Calculated properties

compound, theory, areal energy density of the interface [J/m^2]
interface between Ta2AlC and 6H-SiC(0001), r2SCAN meta-GGA, 0.62